Calculated properties

Crystal, Case, Theory, Remark, Result
short-circuited Cr(110)/ZrO2(001)/Cr(110) capacitor with a polar Pca2_1 film, "body-centred cubic Cr strained onto a film of 8 cation planes, atomically abrupt contacts, single-domain state, zero of polarisation at cubic fluorite", PBEsol on r2SCAN+rVV10 geometries, not checked against measurements, out-of-plane electric field Ez inside the film (negative if antiparallel to P) -0.8 MV/cm
a shorted capacitor of polar (Pca21) HfO2 (111) between Ru(0001) electrodes, "6 cation planes thick, hcp Ru strained to fit the film, abrupt single-domain model, polarization counted from cubic fluorite, with 1/2 O removed and 1/2 N added for each outermost cation at its top interface, polarized toward the top interface", TASK on r2SCAN+rVV10 geometries, not checked against measurements, out-of-plane electric field Ez inside the film (negative if antiparallel to P) -1.0 MV/cm
Zr(0001)/w-ZnO(0001)/Zr(0001) junction in short circuit, "8 cation monolayers, hcp Zr strained to match the film in-plane, single-domain", LDA on r2SCAN+rVV10 geometries, "not checked against measurements; an interface reacted; sensitive to the k-mesh; a band edge is near the Fermi level in r2SCAN+rVV10, so carriers may spill into the film", out-of-plane electric field Ez inside the film (negative if antiparallel to P) -0.1 MV/cm
short-circuited Pt(111)/wurtzite AlN(0001)/Pt(111) capacitor, "8 cation planes thick, fcc Pt strained to fit the film, single domain, with 1/3 O added for each outermost cation at its top interface, polarized away from the top interface", RPBE on r2SCAN+rVV10 geometries, not checked against measurements; an electrode reconstructed; an interface reacted, out-of-plane electric field Ez inside the film (negative if antiparallel to P) 0.8 MV/cm
a shorted capacitor of polar (Pca21) ZrO2 (001) between W(110) electrodes, "8 cation planes thick, bcc W strained to fit the film, abrupt single-domain model, polarization counted from cubic fluorite, with 1/2 O removed for each outermost cation at its top interface, polarized toward the top interface", PBEsol on r2SCAN+rVV10 geometries, not checked against measurements, out-of-plane electric field Ez inside the film (negative if antiparallel to P) -0.9 MV/cm
shorted capacitor of wurtzite Al0.67Sc0.33N (0001) on Mo(110) and under Ru(0001), "8 cation planes thick, ordered alloy with zigzag chains of the rarer cation, bcc Mo and hcp Ru strained to fit the film, abrupt single-domain model, polarized toward the top interface", LDA on r2SCAN+rVV10 geometries, not checked against measurements, out-of-plane electric field Ez inside the film (negative if antiparallel to P) 2.8 MV/cm
short-circuited capacitor of tetragonal P4mm PbTiO3 (001) between a SrO-terminated SrRuO3(001) bottom electrode and an Ag(001) top electrode, "film 17 cation planes thick, TiO2-terminated, cubic perovskite SrRuO3 and fcc Ag both strained to fit the film, abrupt interfaces and a single domain, polarized downward", PBEsol on r2SCAN+rVV10 geometries, "not checked against measurements; the top electrode is strained by up to 5.0%; sensitive to the k-mesh; carriers spilled into the film in r2SCAN+rVV10, so barriers and fields reflect a pinned band edge, not the interface", out-of-plane electric field Ez inside the film (negative if antiparallel to P) -3.5 MV/cm
short-circuited W(110)/wurtzite Al0.67Sc0.33N(0001)/W(110) capacitor, "8 cation planes thick, ordered alloy with zigzag chains of the rarer cation, bcc W strained to fit the film, abrupt single-domain model, with 1/3 N removed for each outermost cation at its top interface, polarized toward the top interface", RPBE on r2SCAN+rVV10 geometries, not checked against measurements, out-of-plane electric field Ez inside the film (negative if antiparallel to P) 0.9 MV/cm
a shorted capacitor of polar (Pca21) Hf0.5Zr0.5O2 (001) between W(110) electrodes, "8 cation planes thick, ordered alloy, bcc W strained to fit the film, single domain, polarization counted from cubic fluorite, with Ge in place of all the outermost cations at its top interface, polarized away from the top interface", r2SCAN+rVV10, not checked against measurements; an interface reacted, out-of-plane electric field Ez inside the film (negative if antiparallel to P) -3.8 MV/cm
(001)-oriented polar orthorhombic HfO2 (space group Pca2_1) between short-circuited vanadium-terminated VN(111) electrodes, "monodomain film of 8 cation layers, rocksalt VN electrodes strained to the film lattice, sharp interfaces, P relative to cubic fluorite", PBEsol on r2SCAN+rVV10 geometries, not checked against measurements, out-of-plane electric field Ez inside the film (negative if antiparallel to P) 2.8 MV/cm
shorted capacitor of wurtzite Al0.67Sc0.33N (0001) between a tungsten (110) bottom electrode and an aluminum (111) top electrode, "8 cation planes thick, ordered alloy with zigzag chains of the rarer cation, bcc W and fcc Al strained to fit the film, abrupt single-domain model, polarized toward the top interface", PBEsol on r2SCAN+rVV10 geometries, not checked against measurements, out-of-plane electric field Ez inside the film (negative if antiparallel to P) 1.0 MV/cm
a shorted capacitor of polar (Pca21) HfO2 (111) between Ag(111) electrodes, "6 cation planes thick, fcc Ag strained to fit the film, abrupt single-domain model, polarization counted from cubic fluorite", TASK on r2SCAN+rVV10 geometries, not checked against measurements; the electrode is strained by up to 7.0%; an electrode reconstructed, out-of-plane electric field Ez inside the film (negative if antiparallel to P) -4.3 MV/cm
(001)-oriented polar orthorhombic Hf0.5Zr0.5O2 (space group Pca2_1) between short-circuited titanium-terminated TiN(111) electrodes, "8 cation layers, ordered alloy, rock-salt TiN pseudomorphic to the film, abrupt, single domain, P = 0 for cubic fluorite, electrode metal of the first plane at the top interface substituted by W, P pointing at the top interface", PBEsol on r2SCAN+rVV10 geometries, not checked against measurements, out-of-plane electric field Ez inside the film (negative if antiparallel to P) 3.3 MV/cm
short-circuited Mo(110)/wurtzite Al0.67Sc0.33N(0001)/Mo(110) capacitor, "8 cation planes thick, ordered alloy with zigzag chains of the rarer cation, bcc Mo strained to fit the film, single domain, with Ti in place of the metal of the electrode's first plane at its top interface, polarized toward the top interface", PBEsol on r2SCAN+rVV10 geometries, not checked against measurements; an interface reacted, out-of-plane electric field Ez inside the film (negative if antiparallel to P) -1.0 MV/cm
ferroelectric orthorhombic (Pca2_1) Hf0.5Zr0.5O2(001) sandwiched between short-circuited Si-terminated CoSi2(001) electrodes, "8 cation planes thick, ordered alloy, fluorite-type CoSi2 strained to fit the film, abrupt single-domain model, polarization counted from cubic fluorite, with 1/2 O removed and 1/2 N added for each outermost cation at its top interface, polarized away from the top interface", LDA on r2SCAN+rVV10 geometries, not checked against measurements; the electrode is strained by up to 5.1%, out-of-plane electric field Ez inside the film (negative if antiparallel to P) 0.1 MV/cm
Ru(0001)/w-Al0.67Sc0.33N(0001)/Ru(0001) junction in short circuit, "8 cation planes thick, ordered alloy with zigzag chains of the rarer cation, hcp Ru strained to fit the film, abrupt single-domain model, with 1/3 N removed for each outermost cation at its top interface, polarized away from the top interface", LDA on r2SCAN+rVV10 geometries, not checked against measurements, out-of-plane electric field Ez inside the film (negative if antiparallel to P) 2.3 MV/cm
a shorted capacitor of monoclinic (P21/c) ZrO2 (001) between Ir(110) electrodes, "8 cation planes thick, clamped to the polar phase's lattice, twofold axis a along the polar phase's long axis, fcc Ir strained to fit the film, abrupt single-domain model", RPBE on r2SCAN+rVV10 geometries, not checked against measurements, magnitude of the film's internal electric field along the surface normal 0.0 MV/cm
short-circuited Ir(110)/Hf0.5Zr0.5O2(001)/Ir(110) capacitor with a polar Pca2_1 film, "8 cation layers thick, ordered alloy, fcc Ir strained to match the film, abrupt interfaces, single domain, polarization relative to cubic fluorite", r2SCAN+rVV10, not checked against measurements, out-of-plane electric field Ez inside the film (negative if antiparallel to P) 2.0 MV/cm